Formula & Symmetry & Functional & Bulk modulus B [GPa] \\
\hline
NdCd$_6$ & P4/mmm, #123 & r2SCAN meta-GGA & 55 \\
BaGd2NiO5 & Immm & r2SCAN+U & 139 \\
PdTe (palladium monotelluride) & P4$_2$/mmc, #131 & r2SCAN meta-GGA & 72 \\
Sr$_4$BiI$_5$ & C2/m, #12 & r2SCAN+rVV10 & 17 \\
CoSbS (cobalt antimony sulfide) & P2$_1$3, #198 & r2SCAN+rVV10 & 125 \\
Gd2Au3In5 & Cmc21 & r2SCAN meta-GGA & 85 \\
BeZnPb2As4 & I-4 & r2SCAN meta-GGA & 58 \\
AcHg$_2$O & P2$_1$/m, #11 & r2SCAN meta-GGA & 53 \\
CaTi3N4 & R-3m & r2SCAN meta-GGA & 238 \\
Cu$_2$ZnSiTeS$_3$ & Cm, #8 & r2SCAN+rVV10 & 80 \\
CaCu$_{10}$Zn$_2$ & Fmmm, #69 & r2SCAN meta-GGA & 117 \\
Li3CaGa2 & C2/m & r2SCAN meta-GGA & 32 \\
GaSbS$_4$ & P2/m, #10 & r2SCAN+rVV10 & 38 \\
RbSrNb$_2$O$_6$ & P4/mmm, #123 & r2SCAN+rVV10 & 197 \\
Rb$_2$TiTeS$_2$ & Cmcm, #63 & r2SCAN+rVV10 & 26 \\
Er$_6$MnTe$_2$ & P$\bar{6}$2m, #189 & r2SCAN meta-GGA & 59 \\